According to optB88-vdW//rev-vdW-DF2, AlF adsorbed on Rh(211) (remark: the same calculation in rev-vdW-DF2 missed its lab check on binding energies) has an adsorption Gibbs free energy ΔG_ads(T, p) at T = 200 °C and p = 10 Pa, harmonic approximation of -2.57 eV, an adsorption Gibbs free energy ΔG_ads(T, p) at T = 300 °C and p = 10 Pa, harmonic approximation of -2.34 eV and an adsorption Gibbs free energy ΔG_ads(T, p) at T = 400 °C and p = 10 Pa, harmonic approximation of -2.10 eV.
At the ωB97M-V/SMD//B3LYP-D4 level, the aqueous oxidation of the Si-H bond of Si(OSiH3)3-H (a cluster model of silicon's native oxide) by HO2⁻ (3 further explicit waters, etchant at 1 mol/L, multistep oxidation) (remark: this method missed its lab check; probably too high, as this functional overestimates saddles with a long O-O bond) shows a gas-phase electronic energy component of the Gibbs free energy of activation at 25 °C of 80.3 kJ/mol, a continuum solvation correction ΔΔG_solv to the free-energy barrier at 25 °C of -7.4 kJ/mol, a ZPE part of the Gibbs barrier (25 °C) of -7.1 kJ/mol, a thermal enthalpy component of the free energy barrier at 25 °C of -0.6 kJ/mol and a −TΔ‡S (25 °C) of 0.9 kJ/mol.
According to PBEsol ΔSCF on r2SCAN+rVV10 geometries, a C atom (in C4H9AlO; bonded to 3 H and Al) of the adsorbed product of the step O-AlMe(OiPr)* + H → O-AlMe(OCMe2)* + H2 (earlier: AlMe2(OiPr) monomer binds at O-H and loses Me as CH4) on (101) face of alpha-cristobalite SiO2 carrying 4.9 hydroxyls per square nanometre as single silanols (coverage 0.61 per nm²) (remark: not checked against measurements; the product may have lower forms) has a ΔBE(C 1s) vs. C bonded to 3 H and Al in AlMe2(OiPr)(g) of -0.55 eV.
According to HSE06 on r2SCAN+rVV10 geometries, orthorhombic antipolar ZrO2 (space group No. 61, Pbca) containing cadmium on 6.25% of its cation sites and charge-balancing oxygen vacancies on 3.12% of its O sites (stress-free, one quasi-random Zr30Cd2O62 cell) (remark: not checked against measurements) has a ΔE vs. Pca2_1 of -10.5 meV per formula unit.
According to r²SCAN, Y,Ta-codoped polar orthorhombic Hf0.5Zr0.5O2 (Pca2₁) with 12.5% Y and 12.5% Ta on the cation sites (stress-free, one quasi-random Hf12Zr12Y4Ta4O64 cell, uniform polarization reversal with the polar and spacer layers swapping roles) (remark: not checked against measurements; another path to the same state is lower) has a polarization switching barrier of 44.0 meV per formula unit.
According to PBE0-D3(BJ)/SMD//B3LYP-D4, the attack of water that breaks the Si–Si bond of the SiGe cluster model SiH2(OH)-Si(SiH3)2GeH3 in the aqueous phase (3 further explicit waters, in pure water, direct path with no adduct) (remark: this method missed its lab check; the change with temperature is unreliable) has a per-bond log10 TST rate (rate in s⁻¹) in water alone at T = 80 °C of 0.8 and a per-bond log10 TST rate (rate in s⁻¹) in water alone at T = 160 °C of 1.4.
According to harmonic transition-state theory on RPBE//rev-vdW-DF2, the reaction MoO2(acac)2* + O* → MoO2(CH3C(O)CC(CH3)O)(acac)* + OH* on Mo(110) (acac: acetylacetonate) has a lg(k_f/s⁻¹) at 200 °C, site-normalised, unit coverages of 0.3, a lg(k_f/s⁻¹) at 300 °C, site-normalised, unit coverages of 2.4 and a lg(k_f/s⁻¹) at 400 °C, site-normalised, unit coverages of 4.0.
According to ωB97X-D3(BJ), gaseous RuHCl3⁺ (doublet, rearranged, cation of: trichlorohydridoruthenium) (remark: a ground state's spin is unsure) has a zero-point vibrational energy of 0.329 eV, a lowest vibrational frequency in the harmonic approximation of 98 cm⁻¹ and a highest harmonic frequency of 2844 cm⁻¹.
At the ωB97M-V//ωB97X-D3(BJ) level, the gas-phase dissociation InMe(OH)2⁺ → InMe(OH)⁺ + OH (remark: not checked against measurements) shows an energy change on dissociation at 0 K of 0.86 eV.
According to transition-state theory on r2SCAN+rVV10, the reaction MoOCl4 → MoOCl3* + Cl* at a full inhibitor layer of butanal (bound by butanal → C4H7O* + ½ H2; 5.6 per nm²), less one molecule per cell, on bare TiN(100) (1.78 nm² cell, gas at 10 Pa) (remark: not checked against measurements; from a constrained structure, not a true saddle; with estimated vibrations) has a log10 of the fraction of impinging molecules that react at 400 °C of 0.0.
At the r²SCAN level, ZnO (P63mc) with Br on 2.78% of the O sites (1.2×10²¹ cm⁻³) (periodic array of neutral dopants, at the undoped r2SCAN lattice, no spin-orbit coupling) (remark: not checked against measurements) shows a theoretical host E_g without dopants of 1.232 eV.
According to HSE06, a Fe-for-Ga substitution (Fe_Ga) in beta-gallium sesquioxide (C2/m, #12) (in its lowest form at each charge) (remark: the spin is unsure; not checked against measurements) has a ΔV_rel (q = +1, E_F = E_V) of -1.1 Å^3 and a relaxation volume at charge +1, Fermi level at the bottom of the conduction band of 6.4 Å^3.